DFT results

| Crystal | Symmetry | Case | Functional | Remark | Result |
|---|---|---|---|---|---|
| otherwise uncovered (001) face of silicon in its 2×1 reconstruction | - | band of the bend of SiH bonded to three Si (2 modes per cell) at the reacting site before the step Cl* + H* → HCl(g) (at the two atoms of one dimer (Si-Cl and Si-H)), A<sub>cell</sub> = 2.4 nm² | PBEsol | - | intensity-weighted centroid of the harmonic frequencies 586 cm-1 |
| wet-etch step in which NH<sub>3</sub> in water breaks the Si-O bond of the SiO<sub>2</sub> cluster model Si(OSiH<sub>3</sub>)F<sub>2</sub>-OSiH<sub>3</sub> | - | 3 additional explicit H₂O, etchant at 1 mol L⁻¹, associative reaction path | ωB97M-V/SMD//B3LYP-D4 | this method missed its lab check | gas-phase electronic component of the free-energy barrier at 25 °C 48.6 kJ mol⁻¹; continuum solvation term of the activation Gibbs energy ΔG‡ at 25 °C 14.7 kJ mol⁻¹; ΔZPE‡ at 25 °C -7.8 kJ mol⁻¹; thermal enthalpy term in the activation free energy at 25 °C -7.0 kJ mol⁻¹; entropic barrier −TΔS‡ at 25 °C 16.6 kJ mol⁻¹ |
| bare bixbyite In2O3(111) | - | reaction InCl3(NH3)* + NH3(g) → InCl3(NH3)2* at a top In atom (originally bonded to 5 O), 1.78 nm² cell | ωB97M-V//r2SCAN+rVV10 | not checked against measurements; a state may be metastable | energy of reaction for ligand uptake -1.28 eV |
| TiN | Fm-3m | F trapped at a vacancy of Ti, F next to 3 Ti and 4 N | RPBE on rescaled r2SCAN geometries | not checked against measurements | vacancy trapping energy of interstitial fluorine neglecting zero-point energy (positive when trapping is favorable) 1.81 eV; E<sub>b</sub>(F–vacancy) for interstitial F (positive = bound, incl. r²SCAN ZPE) 1.83 eV |
| initially bare cubic TaN(100), after replacing 1.3 N per nm² by O | - | A = 0.77 nm² per surface cell | rev-vdW-DF2//r2SCAN+rVV10 | a rebuilt layer, which a real surface needn't reach; r2SCAN+rVV10's magnetism here may be an artefact; the starting surface has a lower form | work function 4.27 eV; Φ(modified) − Φ(unmodified) 0.76 eV |
| AlN | P6<sub>3</sub>mc, no. 186 | N primary knock-on atom (PKA), hexagonal wurtzite lattice, struck atom bound to 4 aluminum atoms, cell of 192 atoms at 0 K, knocked towards one of them at roughly 3° to the bond line, 3° from heading straight for a bonded atom and 71° from the hexagonal axis, initial line of flight missing the aluminum atom 1.9 Å ahead by 0.1 Å, a single recoil of 39.1 eV | RPBE on r2SCAN geometries | not checked against measurements | maximum potential energy along the trajectory relative to the perfect crystal 27.62 eV |
| the gas-phase protolysis Ir(MeCp)(cod) + HCl → Ir(cod)Cl + MeCpH | - | MeCpH: 1-methylcyclopentadiene, cod: 1,5-cyclooctadiene | transition-state theory with Eckart tunneling on ωB97M-V//ωB97X-D3(BJ) | this method missed its lab check on rates | log₁₀ reaction probability per collision (100 °C, high-pressure limit) -18.9; log₁₀ reaction probability per collision (200 °C, high-pressure limit) -15.9; log₁₀ reaction probability per collision (300 °C, high-pressure limit) -13.9; log₁₀ reaction probability per collision (400 °C, high-pressure limit) -12.5 |
| a-InGaZnO<sub>4</sub> (cooling rate 3 K/ps) | - | O atom (bonded to 1 In and 2 Zn; 3.77 Å from the defect) at an O vacancy (charge 0; the missing O was bonded to 1 In, 1 Ga and 2 Zn; nearest metals Zn at 1.7 Å, Ga at 1.8 Å, Zn at 2.3 Å, In at 2.4 Å and Zn at 2.9 Å) | r²SCAN | such values missed their lab check; a learned potential made the glass | electric quadrupole coupling constant C_Q of the O-17 nucleus 3.58 MHz; EFG asymmetry parameter η 0.19 |
| the reaction Ti(CH3CH(CH3)O)4* → Ti(CH3CH(CH3)O)3* + CH3CH(CH3)O* on Al-terminated γ-TiAl(110) | - | - | rev-vdW-DF2 | this method missed its lab check | forward activation barrier from the adsorbed reactant 0.83 eV; E<sub>a</sub>,app (from the gas-phase reactant) -2.45 eV |
| gas-phase dissociation SiMe(OH)2⁺ → SiMe(OH) + OH⁺ | - | - | ωB97M-V//ωB97X-D3(BJ) | not checked against measurements | 0 K dissociation energy 10.56 eV |
| perovskite SrTiO3 with 2 Ta for Ti and 1 Sr vacancy in 4 formula units | - | lowest arrangement found, stress-free, space group C2, pseudocubic axes a ≤ b ≤ c | r2SCAN+rVV10 | not checked against measurements; its symmetry isn't settled | cell parameter a 3.912 Å; cell length b 3.927 Å; unit-cell dimension c 3.927 Å; V/Z 60.33 Å^3; average M–X–M angle between connected octahedra 171.9 degrees |
| a-SiO<sub>2</sub> surface, F surface density 4.1 nm⁻² | - | ligand transfer F* + AlCl(CH3)2 → CH3* + AlFCl(CH3), which hands CH3 to a top Si atom (originally bonded to 3 O and 1 F), A = 1.45 nm² per surface cell | r2SCAN+rVV10 | one patch of a glass that a learned potential made | Bader atomic charge of the reacting silicon atom in the transition-state structure 3.30 e; Bader atomic charge of the reacting fluorine atom in the transition-state structure -0.91 e; Bader atomic charge of the reacting aluminum atom in the transition-state structure 2.46 e; Bader atomic charge of the reacting carbon atom in the transition-state structure -0.88 e |
| TiAl3 | I4/mmm | Cl migration by the interstitial mechanism, in the fastest direction, within the (001) plane, under 1 bar each of HCl and H2, as if the solution stayed dilute and no compound formed | PBEsol + harmonic transition-state theory on rescaled r2SCAN geometries and vibrations | not checked against measurements | log10 permeability in atoms/(m·s) at 100 °C -44.5; log10 permeability in atoms/(m·s) at 400 °C -17.0; log10 permeability in atoms/(m·s) at 800 °C -4.2 |
| B4 ZnO | - | interstitial Cu, +1 charge state, 1 × 10²⁰ defects per cm³, excluding scattering by free carriers, isotropic average | PBEsol (partly with r2SCAN force constants) + T-matrix and Boltzmann transport | the same calculation in r2SCAN missed its lab check on dopants that give free carriers; the defect's scattering is probably a little low | thermal conductivity (lattice part, 200 K) 37.4 W m⁻¹ K⁻¹; thermal conductivity (lattice part, 400 K) 20.2 W m⁻¹ K⁻¹; thermal conductivity (lattice part, 600 K) 13.6 W m⁻¹ K⁻¹ |
| a-InGaZnO (In:Ga:Zn = 1:2:1) | - | Ga atom (bonded to 4 O; 3.14 Å from the defect) at an O vacancy holding two H (charge +2; as one H on metal and a hydroxyl; the missing O was bonded to 1 In, 2 Ga and 1 Zn; nearest metals Ga at 1.7 Å, Ga at 2.2 Å, In at 2.4 Å, Zn at 2.5 Å and Zn at 3.6 Å) | r²SCAN | not checked against measurements; a learned potential made the glass; without the cell's charged background, about 0.2 eV higher per unit of positive charge; with the core hole its sign may differ | initial-state ΔBE(Ga 1s) vs. the Ga mean in the defect-free film -0.14 eV; initial-state Ga 1s core-level binding energy shift relative to the same atom in the defect-free structure 0.02 eV |
| In-Ga-O in the amorphous phase (In:Ga at. ratio 3:1) | - | In atom (bonded to 6 O; 3.22 Å from the defect) at interstitial H (charge -1; as a hydroxyl; nearest metals In at 2.5 Å, In at 2.5 Å, In at 2.8 Å, In at 3.0 Å and In at 3.1 Å) | r²SCAN | such values missed their lab check, which had only other elements; a learned potential made the glass; it may ionize in a larger cell; metals trap two of the electrons, and in HSE06 such forms are almost never as stable as charge +1; includes a lasting rearrangement of the glass | ¹¹⁵In nuclear quadrupole coupling constant (C_Q) 271 MHz; EFG asymmetry parameter η 0.61 |